Formula, Case, Method, Remark, Result
bilayer of GaSe-type GaInS2 (S-In-Ga-S from the bottom) on GaSe-type GaInS2 (S-Ga-In-S from the bottom) in AbbA AbbA stacking, "site letters run upward through the stack, cations lowercase and anions uppercase", HSE06-D3(BJ) on r2SCAN+rVV10 geometries, "not checked against measurements; sensitive to the layer spacing, which this method didn't relax", energy referenced to the AbbA BccB configuration 103.27 meV per unit cell
midpoint structure between the AbbA BccB and AbbA CaaC registries of R-stacked bilayer GaS, "anion sites in capitals, lowest plane first, at a biaxial strain of +4%", DFT (LDA), not checked against measurements, energy referenced to the AbbA BccB configuration 18.07 meV per unit cell; vertical distance between the nearest atomic planes of adjacent layers 3.083 Å